DFT results

ZnF2(110) with one added ZnF2 unit, ligand transfer F* + Hhfac → hfac* + HF, which hands hfac to the added Zn atom (originally bonded to 5 F), 1.65 nm² cell
functional: ωB97M-V//r2SCAN+rVV10
remark: not checked against measurements
energy of the most strongly bound state found (relative to the separated reactants): -1.98 eV
reaction energy (from the most strongly bound state found to the separated products): 1.04 eV

monoclinic HfO2 (P21/c), Ta on Hf's site next to Zr on Hf's site, charge -1, spin 1, about C1 symmetry, nucleus: O with 1 Zr at 2.15 Å, 2 Hf at 2.15 to 2.23 Å and 1 Ta at 2.20 Å, 2.2 Å from the atom with the most spin
functional: HSE06 hybrid DFT
principal ¹⁷O hyperfine value (smallest in size): -2.39 MHz
principal ¹⁷O hyperfine value (middle in size): 2.50 MHz
principal ¹⁷O hyperfine value (largest in size): 6.23 MHz
core-polarization part of the isotropic ¹⁷O hyperfine coupling: 1.38 MHz

reaction SiHCl3* → SiHCl2* + Cl* on Ni-terminated δ-Ni2Si(100) (axes b < a < c) precovered with 5.7 Cl per nm², lateral cell area: 1.05 nm²
functional: harmonic transition-state theory on RPBE//rev-vdW-DF2
remark: the barrier may be too high, as the path starts above the reactants' lowest state
log10 of the reaction probability per collision from the gas (300 °C, if the layer doesn't block it): -17.3

solid Cr(C6H5F)(CO)3 (C6H5F has SMILES Fc1ccccc1), molecular crystal in the P21/c structure, primitive cell of 4 formula units
functional: rev-vdW-DF2
remark: this method missed its lab check on differences between like compounds; this functional's sublimation energies depend on the pseudopotentials
static sublimation energy (no vibrations): 99.8 kJ/mol
sublimation enthalpy at 298 K: 93.6 kJ/mol
energy to separate the crystal into unrelaxed molecules: 104.3 kJ/mol
energy change of a free molecule on relaxing from its shape in the crystal: -4.5 kJ/mol

hexagonal GaN, pair made of Zn substituting for Ga and a Ga monovacancy (Zn_Ga–V_Ga), charge -1, spin 3/2, about C1 symmetry, nucleus: N with 3 Ga at 1.93 Å, 3.6 Å from the atom with the most spin
functional: HSE06 hybrid DFT
principal ¹⁴N hyperfine value (smallest in size): -0.63 MHz
principal ¹⁴N hyperfine value (middle in size): -0.72 MHz
principal ¹⁴N hyperfine value (largest in size): 37.1 MHz
core-polarization part of the isotropic ¹⁴N hyperfine coupling: -12.9 MHz

cubic GaAs, pair made of Si substituting for Ga and an As monovacancy (Si_Ga–V_As), charge +1, spin 1/2, about Cs symmetry, nucleus: Ga with 4 As at 2.44 to 2.49 Å, 4.04 Å from the atom with the most spin, mean of 2 alike
functional: HSE06 hybrid DFT
remark: this charge is never the stable one; the isotropic part lacks core polarization
isotropic ⁶⁹Ga hyperfine coupling a: 72.8 MHz
axial ⁶⁹Ga hyperfine coupling b (A∥ = a + 2b): 8.37 MHz

wurtzite AlN (P63mc), Hf on Al's site next to interstitial H, in its lowest form at each charge
functional: HSE06 hybrid DFT
remark: the pair may not be bound; not checked against measurements
transition level above valence band (+2/0): 2.38 eV
pressure coefficient of the transition level's height above the valence band (+2/0): 2 meV/GPa
pressure coefficient of the transition level's depth below the conduction band (+2/0): 41 meV/GPa

MoO2Cl2* → MoO2Cl* + Cl* on the Si-terminated Mo3Si(110) surface with 3.7 N(CH3)2/nm² preadsorbed, lateral cell area: 1.35 nm²
functional: harmonic transition-state theory on r2SCAN+rVV10//rev-vdW-DF2
remark: the same calculation in rev-vdW-DF2 missed its lab check on clean surfaces' barriers; the layer rearranges into a higher form than its reference, and a lower one may exist; the search may have missed a lower arrangement of the layer; may be too fast, as any rise to the separated fragments isn't counted
log10 of the forward rate constant in s⁻¹ (200 °C): 5.9
log10 of the forward rate constant in s⁻¹ (300 °C): 7.1
log10 of the forward rate constant in s⁻¹ (400 °C): 8.0
log10 of the reaction probability per collision from the gas (300 °C, if the layer doesn't block it): 0.0

one adsorbed Mn atom on a (110)-oriented W substrate compressed by 3% along both in-plane directions
functional: transition-state theory on RPBE with r2SCAN+rVV10's prefactor
remark: not checked against measurements
rate per path of hopping in the easiest direction (25 °C): 5.3e+06 s⁻¹
rate per path of hopping in the easiest direction (100 °C): 7.3e+07 s⁻¹
rate per path of hopping in the easiest direction (250 °C): 1.5e+09 s⁻¹
rate per path of hopping in the easiest direction (400 °C): 7.6e+09 s⁻¹

the reaction H2* → 2 H* on Al/Ni-terminated NiAl(110) precovered with 8.5 CH3 per nm², 0.94 nm² cell
functional: r2SCAN+rVV10//rev-vdW-DF2
remark: the same calculation in rev-vdW-DF2 missed its lab check on clean surfaces' barriers; DFT didn't follow the whole path; it binds differently on the clean surface
energy of the transition state less that on the clean surface, both relative to the gas: 0.87 eV

the reaction CH2CH* → C2H2* + H* on Si-terminated ZrSi2(021) (axes c < a < b)
functional: harmonic transition-state theory on rev-vdW-DF2
remark: this method missed its lab check on barriers
log10 of the forward rate constant in s⁻¹ (200 °C): 5.0
log10 of the forward rate constant in s⁻¹ (300 °C): 6.3
log10 of the forward rate constant in s⁻¹ (400 °C): 7.3
log10 of the backward rate constant in s⁻¹ (300 °C, per site at unit coverages): 6.4

the reaction 3 MoO2Br2(g) + 4 NH3(g) → Mo(s) + 2 MoOBr3(g) + 2 H2(g) + 2 N2(g) + 4 H2O(g)
functional: rev-vdW-DF2
remark: this method missed its lab check, putting depositions too far uphill
electronic reaction energy: 3.89 eV
reaction free energy with each gas at 1 bar (200 °C): 1.32 eV
reaction free energy with each gas at 1 bar (300 °C): 0.89 eV
reaction free energy with each gas at 1 bar (400 °C): 0.45 eV